First-principles data

| crystal | case | functional | remark | result |
|---|---|---|---|---|
| 4H-SiC (P63mc) at a substitutional Ga doping level of 7.6×10²⁰/cm³ (1.56% of Si lattice sites) | periodic array of neutral dopants, site beside 4 C (hexagonal), at the undoped r2SCAN lattice, site symmetry 3m, no spin-orbit coupling | LAK on r²SCAN geometries | not checked against measurements; another form is close in energy, and other methods may prefer it | doping-induced valence band edge shift (aligned at the host cores) 0.106 eV; VBM spectral weight 83 %; fraction of the valence band edge state on gallium 3.9 %; CBM energy of the doped crystal relative to the pristine CBM, after alignment at the host cores 0.054 eV; CBM spectral weight 99 %; fraction of the conduction band edge state on gallium 0.5 % |
| hydroxylated α-cristobalite SiO2(101) (single silanols, 4.9 OH/nm²) | Si atom (in a molecule with no bond to the surface; bonded to 3 O and C) of intact adsorbed (3-aminopropyl)triethoxysilane, coverage 0.61 per nm² | r²SCAN ΔSCF on r²SCAN+rVV10 geometries | its lab check passed, but had no case like this | Si 2p3/2 BE (vs. E_vac of the adsorbate-free surface, one-point calibration to experiment) 107.22 eV; silicon 2p3/2 core-electron binding energy shift (ΔCEBE) from the same level in the substrate -1.42 eV; initial-state contribution to the substrate-referenced silicon 2p3/2 binding-energy shift -1.23 eV; Si 2p3/2 final-state shift vs. the substrate line -0.19 eV |